| formula | case | method | remark | net number of Nb atoms deposited per unit area per cycle at 200 °C [atoms/nm²] | net number of Si atoms deposited per unit area per cycle at 200 °C [atoms/nm²] | net number of Nb atoms deposited per unit area per cycle at 300 °C [atoms/nm²] | net number of Si atoms deposited per unit area per cycle at 300 °C [atoms/nm²] | net number of Nb atoms deposited per unit area per cycle at 400 °C [atoms/nm²] | net number of Si atoms deposited per unit area per cycle at 400 °C [atoms/nm²] |
|---|---|---|---|---|---|---|---|---|---|
| thermal ALD of NbSi<sub>2</sub> on Si-terminated NbSi<sub>2</sub>(10-12) using NbF<sub>5</sub> and then Si<sub>2</sub>H<sub>6</sub> | doses: 10 Pa for 2 s then 100 Pa for 10 s, with 5 s purges | a mean-field microkinetic model on r2SCAN+rVV10//rev-vdW-DF2 (worse than guessing on published processes) | this model missed its lab check; saturation is unsure, as dense layers rebuild the surface; self-limited growth; the amount may depend on the film's assumed reach | 12 | 24 | 12 | 25 | 13 | 27 |